Task: estimate the DFT (PBEsol) result for a Ga_Pt (q = 0) center in Mg2PtGaO6 (R3) (40-atom supercell) (remark: doubtful: the average over energy may be far from the value at the Fermi level itself, and can even change the other way).
Answer: DOS within ~0.4 eV of E_F 0.450 states/eV per atom

Task: estimate the DFT (PBEsol) result for a Si_Ni (q = 0) center (site 2 of 5) in CoNi5Si6 (Pmm2) (48-atom supercell).
Answer: DOS within ~0.4 eV of E_F 0.332 states/eV per atom